DFT results

crystal & space group & observed & method & result \\
\hline
tin diselenide & P-3c1 & SnSe2 (trigonal, P-3m1): density = 6.01 g/cm³ & optB86b-vdW & D$_{calc}$ 5.51 g cm⁻³; E$_{compound}$ − E$_{competing}$ phases 19 meV per atom \\
Al4B6O15 & R3 & - & r2SCAN meta-GGA & D$_{calc}$ 2.80 g cm⁻³; E$_{compound}$ − E$_{competing}$ phases -7 meV per atom; cohesive energy 6.65 eV/atom \\
Mo$_3$Ge$_4$Si$_2$ & I4/mmm & - & r2SCAN meta-GGA & D$_{calc}$ 7.78 g cm⁻³; E$_{compound}$ − E$_{competing}$ phases 28 meV per atom; cohesive energy 4.87 eV/atom; density of states at the Fermi energy 0.12 per eV per atom \\
tantalum ruthenium arsenide (TaRuAs) & Pnma & - & GGA-PBEsol & D$_{calc}$ 13.20 g cm⁻³; density of states at the Fermi energy 0.25 per eV per atom \\
La-Au compound LaAu & Pm-3m & - & GGA-PBE & D$_{calc}$ 10.27 g cm⁻³; E$_{compound}$ − E$_{competing}$ phases 49 meV per atom; cohesive energy 4.42 eV/atom; density of states at the Fermi energy 0.90 per eV per atom \\
lithium titanium chloride (Li$_2$TiCl$_6$) & C2/m & - & r2SCAN+rVV10 & D$_{calc}$ 2.40 g cm⁻³; E$_{compound}$ − E$_{competing}$ phases -3 meV per atom; cohesive energy 3.78 eV/atom \\
Na2PtH6 & P63mc & - & r2SCAN meta-GGA & D$_{calc}$ 4.27 g cm⁻³; cohesive energy 2.84 eV/atom \\
sodium hafnate & C2/m & - & r2SCAN meta-GGA & D$_{calc}$ 6.17 g cm⁻³; E$_{compound}$ − E$_{competing}$ phases -100 meV per atom; cohesive energy 5.69 eV/atom \\
NiCuAl2 & P-3m1 & - & r2SCAN meta-GGA & D$_{calc}$ 5.59 g cm⁻³; E$_{compound}$ − E$_{competing}$ phases 53 meV per atom; cohesive energy 4.37 eV/atom; density of states at the Fermi energy 0.27 per eV per atom \\
Cs-Pd-Bi compound CsPd$_3$Bi$_2$ & P-3m1 & - & r2SCAN+rVV10 & D$_{calc}$ 8.96 g cm⁻³; E$_{compound}$ − E$_{competing}$ phases 11 meV per atom; cohesive energy 3.56 eV/atom; density of states at the Fermi energy 0.49 per eV per atom \\
ilmenite-type TiSnO$_3$ & - & - & r2SCAN meta-GGA & D$_{calc}$ 4.43 g cm⁻³; E$_{compound}$ − E$_{competing}$ phases 11 meV per atom; cohesive energy 5.84 eV/atom \\
NaBaBO$_3$ & C2/m & - & r2SCAN meta-GGA & D$_{calc}$ 4.50 g cm⁻³; cohesive energy 5.71 eV/atom \\
thallium(I) oxide & P-3m1 & Tl2O (R-3m): cohesive energy = 2.69 eV per atom (heats of formation); Tl2O (rhombohedral, R-3m): density = 10.36 g/cm³ & r2SCAN+rVV10 & D$_{calc}$ 10.32 g cm⁻³; E$_{compound}$ − E$_{competing}$ phases -82 meV per atom; cohesive energy 3.20 eV/atom \\
calcium beryllium nitride (CaBe$_2$N$_2$) & I4/mcm & - & r2SCAN meta-GGA & D$_{calc}$ 2.73 g cm⁻³; E$_{compound}$ − E$_{competing}$ phases -92 meV per atom; cohesive energy 5.13 eV/atom \\
calcium magnesium oxide (Ca$_{26}$MgO$_{27}$) & Fm-3m & - & r2SCAN+rVV10 & D$_{calc}$ 3.41 g cm⁻³; E$_{compound}$ − E$_{competing}$ phases 14 meV per atom; cohesive energy 5.78 eV/atom \\
rhombohedral barium titanate & - & BaTiO3 (phase not stated): density = 6.02 g/cm³ (with 0.45 wt% Fe2O3) & r2SCAN meta-GGA & D$_{calc}$ 5.94 g cm⁻³; E$_{compound}$ − E$_{competing}$ phases -41 meV per atom; cohesive energy 6.46 eV/atom \\
magnesium aluminum arsenide (MgAl$_4$As$_4$) & P-3m1 & - & r2SCAN meta-GGA & D$_{calc}$ 3.60 g cm⁻³; E$_{compound}$ − E$_{competing}$ phases 108 meV per atom; cohesive energy 3.57 eV/atom \\
cadmium thorium fluoride (CdThF$_6$) & P-6m2 & - & r2SCAN meta-GGA & D$_{calc}$ 7.47 g cm⁻³; E$_{compound}$ − E$_{competing}$ phases 99 meV per atom; cohesive energy 5.15 eV/atom \\
cesium copper oxide (Cs$_3$Cu$_5$O$_4$) & C2/m & - & r2SCAN+rVV10 & D$_{calc}$ 4.73 g cm⁻³; E$_{compound}$ − E$_{competing}$ phases -4 meV per atom; cohesive energy 3.82 eV/atom \\
calcium beryllium oxide (CaBeO$_2$) & P3$_1$21 & - & r2SCAN meta-GGA & D$_{calc}$ 3.21 g cm⁻³; E$_{compound}$ − E$_{competing}$ phases 33 meV per atom; cohesive energy 5.96 eV/atom \\
CdZnP$_2$O$_7$ & C2 & - & r2SCAN meta-GGA & D$_{calc}$ 4.64 g cm⁻³; E$_{compound}$ − E$_{competing}$ phases 9 meV per atom; cohesive energy 4.80 eV/atom \\
Cu2ScS2 & P-3m1 & - & r2SCAN+rVV10 & D$_{calc}$ 5.10 g cm⁻³; E$_{compound}$ − E$_{competing}$ phases 326 meV per atom; cohesive energy 4.60 eV/atom; density of states at the Fermi energy 0.55 per eV per atom \\
Sr2IrAu & Fm-3m & - & GGA-PBE & D$_{calc}$ 9.14 g cm⁻³; E$_{compound}$ − E$_{competing}$ phases 208 meV per atom; cohesive energy 3.71 eV/atom; density of states at the Fermi energy 0.11 per eV per atom \\
thallium yttrium oxide (TlYO$_3$) & R-3 & - & r2SCAN meta-GGA & D$_{calc}$ 7.81 g cm⁻³; E$_{compound}$ − E$_{competing}$ phases 52 meV per atom; cohesive energy 5.20 eV/atom \\